Computed values

We ran MN15 on Ba4SrO5 (I4/m) (+3.38% shear strain between [110] and [001]) and found that its calculated E_g is 4.9 eV.

We ran GFN1-xTB (tight binding) on tetragonal InAlP2 (P-4m2) (+0.5% biaxial strain in the (110) plane) and found that its volume per atom is 24 Å³/atom.

We ran DFT-PBEsol on tetragonal Sn5C3 (I-42m) (remark: without LO-TO splitting) and found that its highest optical phonon frequency at Γ is 542 1/cm.

We ran DFT-HSE06 on triclinic LiC2HO2 (P-1) (+1.5% uniaxial strain along [100]) (remark: doubtful: the step to a band edge, which was taken from another method's bands, may not hold here) and found that its calculated minimum vertical band gap is 4.695 eV.

When orthorhombic In3GaAs2P2 (Pmm2) is calculated with DFT-PBEsol, the heat of formation is -0.2 eV atom⁻¹.

When trigonal Hf2TiSe3Te3 (P3m1) (+4.5% uniaxial strain along [11-20]) is calculated with r²SCAN+D3(BJ), the a-axis length is 3.808 Å, the cell parameter along the c axis is 19.28 Å, the density is 6.855 g/cc, the avg. NN distance r_NN is 2.712 Å, the d_min(Se–first shell) is 2.644 Å and the longest center-to-vertex distance in the Se coordination polyhedron is 2.707 Å.

We ran PET-OMAD-S (machine-learned potential) on rhombohedral MgHgS2 (R3m) (remark: without LO-TO splitting) and found that its highest optical phonon frequency at Γ is 327 1/cm.

We ran DFT-HSE06 on orthorhombic Zr2AuAg (Cmmm) (remark: doubtful: it relaxed to a cell whose proportions differ from the given one's by over 8%; without LO-TO splitting) and found that its highest optical phonon frequency at Γ is 218 1/cm.

When orthorhombic Hf3Zr (Cmmm) is calculated with PET-OMat-S (machine-learned potential), the G_H is 38.21 GPa, the Young's modulus E in the Hill approximation is 100.2 GPa, the isotropic Poisson ratio (VRH) is 0.311, the polycrystalline longitudinal sound velocity is 3.479 km s⁻¹, the speed of sound (shear waves, polycrystal) is 1.822 km s⁻¹ and the Debye temperature (elastic) is 214.6 K.

When trigonal Cd3Mg3Se5Te (P3m1) is calculated with DFT-r2SCAN, the heat of formation is -1.0 eV atom⁻¹.

When trigonal Cu3O (P-31m) is calculated with DFT-HSE06, the heat of formation is -0.2 eV atom⁻¹.

When rhombohedral YAl2InO6 (R-3) is calculated with DD-RSH-CAM, the calculated minimum vertical band gap is 7.480 eV.